With rVV10, we obtain for PSe2S3F (space group P1, No. 1) (remark: without LO-TO splitting) a highest Γ-point phonon frequency of 632 cm-1.

Calculations on Tl2Ga2AlSb5 (space group R3m) with PET-OMAD-S (machine-learned potential) (remark: without LO-TO splitting) yield a highest Γ-point phonon frequency of 302 cm-1.

With DFT-HSE06, we obtain for Sc3N2 (space group P-3m1, No. 164) ((0001) in-plane biaxial strain of +1%) (remark: without LO-TO splitting) a highest Γ-point phonon frequency of 541 cm-1.

With DFT-PBEsol, we obtain for Li2PtSn (space group F-43m, No. 216) (remark: without LO-TO splitting) a highest Γ-point phonon frequency of 387 cm-1.